| Formula | Symmetry | Case | Method | Remark | Result | expt. |
|---|---|---|---|---|---|---|
| Pb2SO4F2 | C2/c | (001) face, 12.3 Å film | HSE | - | IP 6.68 eV | - |
| Pt5Ni3Si8 | Pm | neutral Si vacancy (site 7 of 8), 32-atom cell | r²SCAN | - | N(E) within ~0.4 eV of E_F 0.252 states/eV per atom | - |
| IrGa2 | P-62m | (10-10) face, 12.3 Å film | HISS | doubtful: it includes the strain energy of another functional's geometry | surface formation energy 1.57 J/m2 | - |
| beta-zinc diphosphide | - | - | r²SCAN | - | formation enthalpy -0.33 eV per atom | ZnP2 (phase not stated): formation enthalpy -101.7 kJ/mol (298 K, relative to white phosphorus) |
| V2Sn3S10 | C2/m | 2D sheet, 2 layers | DFT-LDA | doubtful | workfunction 6.10 eV | - |
| BaCu2Si | P6_3/mmc | (10-10) face, 7.2 Å film | r2SCAN+SOC | - | workfunction 2.67 eV | - |
| Zn3S2Se | P3m1 | (11-20) face, 3.9 Å film | PBEsol+D3(BJ) | - | IP 6.02 eV | - |
| Al3Ga3N5P | P1 | - | TASK | - | onset energy of strong light absorption (abs. coeff. 10/μm) 4.791 eV; R(589 nm) 15.55 %; refractive index at 589 nm 2.303; optical constant k at λ = 589 nm 0.000; refractive index at 193 nm 2.857; optical constant k at λ = 193 nm 1.038 | - |
| Ca2CdAsBi | Cmc2_1 | (100) face, 8.9 Å film | GGA-PBEsol | - | IP 3.65 eV | - |
| Ti3Ta2Nb2Ru7 | Pm | - | HSE | - | N(E) within ~0.4 eV of E_F 0.324 states/eV per atom | - |
| CsBaTeF | P4/nmm | - | DFT-LDA | - | mean atomic volume 31.2 Å³/atom | - |
| ordered In0.375Ga0.5Al0.125P | Pm | neutral P monovacancy (site 2 of 8), 32-atom cell, from the pure elements | TPSS | doubtful: it includes the strain energy of another functional's geometry | energy of formation 3.60 eV | - |